F-43m ZnS(110) on Cmc21 Al4CO4(110); r²SCAN+rVV10; work per unit area to separate the interface into two free surfaces: 0.751 J/m^2; d_min (film–substrate): 1.94 Å; interfacial dipole: -0.151 eV
film of CdI2-type PdTe2(0001) on orthorhombic HfGeTe4(010); r²SCAN+rVV10 (remark: this method failed a lab check: work of separation); work per unit area to separate the interface into two free surfaces: 0.261 J/m^2